Simulation summary

[r2SCAN+rVV10] VCuO₄ in #74: average QTAIM charge of Cu = 1.41 e, average QTAIM charge of V = 2.29 e, average QTAIM charge of O = -0.93 e
[r2SCAN meta-GGA] Au₄Pd₃Sc in #71: average QTAIM charge of Sc = 1.71 e, average QTAIM charge of Pd = -0.27 e, average QTAIM charge of Au = -0.23 e
[r2SCAN meta-GGA] Ba₆Ge₅N₂ in #59: average QTAIM charge of Ba = 1.24 e, average QTAIM charge of Ge = -0.79 e, average QTAIM charge of N = -1.72 e
[r2SCAN+rVV10] Ag2HgSnTe2S2 in C2: average QTAIM charge of Ag = 0.30 e, average QTAIM charge of Hg = 0.35 e, average QTAIM charge of Sn = 1.18 e, average QTAIM charge of Te = -0.29 e, average QTAIM charge of S = -0.78 e
[r2SCAN meta-GGA] SrCu4Ga6 in P-6m2: average QTAIM charge of Sr = 1.35 e, average QTAIM charge of Cu = -0.39 e, average QTAIM charge of Ga = 0.04 e
[r2SCAN meta-GGA] Ir₆Ni₅Co in #71: average QTAIM charge of Co = 0.57 e, average QTAIM charge of Ni = 0.30 e, average QTAIM charge of Ir = -0.35 e
[r2SCAN+rVV10] InSr₂LiI₆ in #146: average QTAIM charge of Li = 0.91 e, average QTAIM charge of Sr = 1.55 e, average QTAIM charge of In = 0.62 e, average QTAIM charge of I = -0.77 e
[r2SCAN meta-GGA] InNi₂Ho₂ in #127: average QTAIM charge of Ho = 1.43 e, average QTAIM charge of Ni = -1.10 e, average QTAIM charge of In = -0.67 e
[r2SCAN meta-GGA] ordered Fe₃Ga₀.₅Al₀.₅ in #123: average QTAIM charge of Fe = -0.22 e, average QTAIM charge of Ga = -0.10 e, average QTAIM charge of Al = 1.40 e
[r2SCAN+rVV10] ZrNH₃F₄ in #2: average QTAIM charge of Zr = 2.87 e, average QTAIM charge of N = -1.20 e, average QTAIM charge of H = 0.44 e, average QTAIM charge of F = -0.75 e
[r2SCAN meta-GGA] IrBa in #194: average QTAIM charge of Ba = 1.19 e, average QTAIM charge of Ir = -1.19 e
[r2SCAN meta-GGA] Al₅PtCa in #123: average QTAIM charge of Ca = 1.15 e, average QTAIM charge of Pt = -4.60 e, average QTAIM charge of Al = 0.69 e